Simulation summary

We ran RPBE//rev-vdW-DF2 on SiH3 on Ru(0001) in the presence of preadsorbed acac (2.5 ligands/nm²) (1.59 nm² cell, acac: acetylacetonate) (remark: the same calculation in rev-vdW-DF2 missed its lab check on clean surfaces; the clean surface's cell may differ in width) and found that its adsorption energy penalty vs. the clean surface (positive = weaker binding) is 0.60 eV.